Computed values

With r²SCAN-D4/SMD//B3LYP-D4 with no outer waters, we obtain for the aqueous half-reaction [TeOF3(OH)2]⁻ + 2 H⁺ + 2 e⁻ ⇌ [TeF3(OH)2]⁻ + H2O (remark: the same calculation in ωB97M-V/SMD missed its lab check; the method's mean absolute error on like measurements is 0.26 V) a standard reduction potential vs. SHE of 1.04 V.
Calculations on Rh(CH2CHCH2)(CO)* → Rh(CO)* + CH2CHCH2* on Rh(100) with harmonic transition-state theory on optB88-vdW//rev-vdW-DF2 (remark: the same calculation in rev-vdW-DF2 missed its lab check on barriers) yield a log10 of the forward rate coefficient in s⁻¹ at 200 °C of 11.0, a log10 of the forward rate coefficient in s⁻¹ at 300 °C of 11.3, a log10 of the forward rate coefficient in s⁻¹ at 400 °C of 11.5 and a log10 of the reverse rate coefficient in s⁻¹ per surface site at 300 °C, for unit coverages of the reacting species of 11.5.
With transition-state theory on r²SCAN+rVV10 with rev-vdW-DF2's prefactor, we obtain for a single Ge atom adsorbed on clean TiN(111) with Ti as the outermost layer (remark: this method missed its lab check on barriers; the program warned about an electronic state; the slab's magnetism may be an artefact) a single-path hopping rate in the most favourable direction at 25 °C of 2.6e+08 s⁻¹, a single-path hopping rate in the most favourable direction at 100 °C of 1.7e+09 s⁻¹, a single-path hopping rate in the most favourable direction at 250 °C of 1.4e+10 s⁻¹ and a single-path hopping rate in the most favourable direction at 400 °C of 4.4e+10 s⁻¹.
With DD-RSH-CAM, we obtain for Bi_S in triclinic ordered GeSe0.75S0.25 [P-1] (atomically ordered alloy) (remark: may be too deep; spin-orbit coupling matters here, and is left out; a less sure level; this method missed its lab check) a donor level (+1/0) above E_v of 0.23 eV and a donor level (+1/0) below E_c of 1.18 eV.
Calculations on an O atom (bonded to 4 In; 3.35 Å from the defect) at an O vacancy (charge +2; the missing O was bonded to 2 In and 1 Ga; nearest metals Ga at 2.1 Å, In at 2.5 Å, In at 2.7 Å, In at 3.1 Å and In at 3.2 Å) in amorphous In-Ga mixed oxide with a molar In-to-Ga ratio of 3:1 with HSE06 on r²SCAN geometries (remark: such values missed their lab check; a learned potential made the glass; the sign means little, as η is near 1) yield a C_Q(¹⁷O) of -1.28 MHz.
With ωB97M-V//r²SCAN+rVV10, we obtain for adsorbed PH3 on bare amorphous HfO2 (associative (non-dissociative) adsorption at 0.84 nm⁻²) (remark: not checked against measurements; one small patch, and a learned potential made the glass) an E_ads (negative for stable adsorption) of -1.11 eV.
Calculations on an ordered monolayer of the carboxylic acid C9H18O2 (R-COOH → RCOO* + H*, R = octyl, H* on a surface anion) on adsorbate-free β-phase Ga2O3(010) (1-molecule cell, 1.46 molecules/nm²) with rev-vdW-DF2 (remark: this kind of calculation missed its lab check; such changes were mostly too negative) yield a ΔWF upon coating (vacuum-level offset, band bending not included) of -1.28 eV.
With PBEsol on HSE06 geometries, we obtain for La on Al's site next to Y on Al's site in alpha-Al2O3 [R-3c] (charge +2, spin 1, about C1 symmetry, nucleus: O with 3 Al at 1.86 to 1.92 Å, 1 O at 2.11 Å and 1 La at 2.24 Å, 2.11 Å from the atom with the most spin) a ¹⁷O isotropic hyperfine coupling constant of -22.5 MHz, a ¹⁷O dipolar hyperfine coupling T (A∥ = a_iso + 2T) of -23.8 MHz, a quadrupolar coupling constant χ of oxygen-17 of -3.52 MHz and a spin density integrated over the atom's Voronoi cell of 0.289 electrons.
Calculations on gaseous NbF5(PMe3)⁺ (doublet, in loosely held pieces, cation of: pentafluoro(trimethylphosphine)niobium) with ωB97X-D3(BJ) yield a Hirshfeld charge on Nb of 1.18 e, a min. signed Hirshfeld charge on one F atom of -0.28 e, a highest q_Hirshfeld among the F atoms of -0.21 e, a Hirshfeld N_α − N_β for the Nb atom of 0.00 and an unpaired spin population on each fluorine from Hirshfeld analysis of 0.00.
Calculations on the gas-phase reaction MoOF4 + (CH3)2NNH2 → MoO(CH3N(CH3)NH)F3 + HF with ωB97M-V//ωB97X-D3(BJ) yield an Eckart κ(T) for the highest transition state at T = 100 °C of 1, an Eckart κ(T) for the highest transition state at T = 200 °C of 1, an Eckart κ(T) for the highest transition state at T = 300 °C of 1 and an Eckart κ(T) for the highest transition state at T = 400 °C of 1.
Calculations on Sn on Zn's site in zinc-blende ZnSe [F-43m] (charge +2, atom: Sn with 4 Se at 2.56 Å, part of the defect) with r²SCAN ΔSCF (remark: such values missed their lab check, which had only other elements) yield an initial-state component of the Sn 3d XPS chemical shift, referenced to tin substituting for zinc in the 0 charge state of 2.37 eV.
With rev-vdW-DF2//r²SCAN+rVV10, we obtain for the reaction HCl(g) → Cl(surface) + 1/2 H2(g) on initially clean GaN(10-10) after adsorption of 8.1 Cl atoms per nm² (cell area 0.99 nm²) (remark: not checked against measurements; a rebuilt layer, which a real surface needn't reach) a mean ΔE_rxn from zero up to this coverage of -0.63 eV.
Calculations on interstitial H in amorphous In2O3 (in cells of 150 atoms) (150-atom sample no. 2, Fermi level at the conduction band minimum, against ½H2) with HISS (remark: a learned potential made the glass; the activation energy is too high, to judge by measurements on In-Ga-Zn oxides) yield an E_f + E_m (lowest formation energy, long-range migration barrier), q = +1 of -0.02 eV.
With r²SCAN on HSE06 geometries, we obtain for Pt_Ga in ZB GaAs (charge +1, spin 1, about Cs symmetry, nucleus: As with 1 Pt at 2.44 Å and 3 Ga at 2.47 to 2.48 Å, 2.44 Å from the atom with the most spin) (remark: the ground state is unsure; sensitive to the k-mesh; the isotropic part lacks core polarization; in a test radical the isotropic part was over 25% off the all-electron value) a ⁷⁵As isotropic hyperfine coupling constant a_iso of 107 MHz and an axial hyperfine interaction parameter b for ⁷⁵As (where A∥ = a + 2b) of 34.4 MHz.
With CCSD(T) with a fixed core hole on r²SCAN+rVV10 geometries, we obtain for an F atom (bonded to F; one of 2 alike) of gaseous fluorine (F2) (isolated-molecule calculation) a F 1s binding energy shift relative to F bonded to H in gas-phase HF of 2.47 eV.
Calculations on Co_Al in 2H-AlN (+2 charge state, 1 × 10²⁰ defects per cm³, excluding scattering by free carriers, isotropic average) with r²SCAN + T-matrix and Boltzmann transport (remark: this method missed its lab check on dopants that give free carriers; the defect's scattering is probably a little low) yield a phonon thermal conductivity at 300 K with mean free paths limited to 20 nm by boundary scattering of 27.6 W/mK, a phonon thermal conductivity at 300 K with mean free paths limited to 100 nm by boundary scattering of 56.8 W/mK and a phonon thermal conductivity at 300 K with mean free paths limited to 1000 nm by boundary scattering of 104 W/mK.
With RPBE, we obtain for Sb4/Al(111) (most stable configuration found, no reaction with the surface) (remark: the same calculation in r2SCAN+rVV10 missed its lab check) an island binding energy per atom with respect to well-separated adatoms (> 0 if bound) of -0.23 eV, a single-atom removal energy, referenced to an isolated adatom on the surface of -0.36 eV, a per-atom atomisation energy of the adsorbed cluster into gas-phase atoms, leaving the clean slab of 2.62 eV and a fragmentation energy into adsorbed clusters of 2 and 2 atoms of -0.20 eV.
Calculations on interstitial Mg in Nb4N3 [I4/mmm] with r2SCAN yield a QTAIM atomic charge q(Mg) of 1.49 e, a local magnetic moment on Mg of 0 μ_B, a trace of the relaxation volume tensor of 14.9 Å3, a d_min(Mg-N) of 2.25 angstrom and a d_min(Mg-Nb) of 2.32 angstrom.
Calculations on the gas-phase ligand exchange Co(tmeda)Cl2 + Al(C2H5)3 → Co(tmeda)(C2H5)Cl + Al(C2H5)2Cl (tmeda: tetramethylethylenediamine) with PW6B95-D3(BJ)//ωB97X-D3(BJ) (remark: not checked against measurements) yield a heat of reaction ΔH at 298 K of 26.8 kJ/mol.
Calculations on an O atom (neighbours Zn at 1.97 Å (which has 4 O), In at 2.18 Å (6 O), In at 2.21 Å (5 O), In at 2.27 Å (4 O); 2.56 Å from the defect) at an O vacancy with one H 3.7 Å away (charge 0; as H on metal; the missing O was bonded to 2 In and 1 Ga; the metals nearest to the vacant site are In at 2.0 Å, Zn at 2.2 Å, Zn at 2.6 Å, Zn at 2.7 Å and Ga at 2.9 Å) in amorphous InGaZnO4 cooled from the melt at 270 K/ps with HSE06 on r²SCAN geometries (remark: not checked against measurements; a learned potential made the glass; it may ionize in a larger cell) yield a Fermi contact coupling A_iso of ¹⁷O of -146 MHz, a smallest-magnitude principal value of the ¹⁷O hyperfine tensor of -132 MHz, a ¹⁷O hyperfine tensor eigenvalue of second-largest magnitude of -132 MHz and a largest-magnitude principal component of the oxygen-17 hyperfine interaction of -175 MHz.
With rev-vdW-DF2, we obtain for CH3OH* → CH2OH* + H* on Ru(0001) with 0.6 p-cymene molecules per nm² preadsorbed (1.59 nm² cell, cymene: p-cymene) a C-H bond length in the transition state (breaking bond) of 1.48 angstrom, a magnitude of the TS imaginary frequency with the slab atoms held fixed of 952 cm^-1, a net atomic Bader charges summed over the adsorbate in the transition state of -0.15 e and a zero-point energy correction to the forward activation energy of -0.17 eV.
With DD-RSH-CAM, we obtain for Si_P in cubic ordered In0.25Al0.75P [P-43m] (atomically ordered alloy) (remark: this method missed its lab check on levels) a zero-phonon line (ZPL) for electron capture at q = 0 of 1.75 eV, a reorganization energy for electron capture by the q = 0 defect of 0.32 eV, a mean phonon energy E_ph for capture of an electron by the 0 charge state of 36 meV, a lower bound on the HR factor for electron capture at charge 0 of 8.7, a classical electron capture barrier ΔE_b (initial charge 0) of 1.64 eV and a PL peak position for radiative electron capture by the 0 charge state of 1.44 eV.
With ωB97M-V//ωB97X-D3(BJ), we obtain for the gas-phase ligand exchange MoCp2Cl2 + SiH3N(CH3)2 → Mo(N(CH3)2)Cp2Cl + SiH3Cl (remark: not checked against measurements; part of the path wasn't followed, so the barrier may be higher) a relative enthalpy ΔH of the singlet TS in step 1 of 2 at 298 K (separated reactants as zero) of 135.6 kJ/mol.
With r²SCAN+rVV10, we obtain for the reaction Ni(C2H5)* + Cl* → NiCl(C2H5)(g) at the added Ni atom (originally bonded to 4 Cl) on NiCl2(10-14) with one added NiCl2 unit (1.44 nm² cell) (remark: not checked against measurements; another spin state is close in energy) a desorption energy of the volatile etch product of 1.88 eV.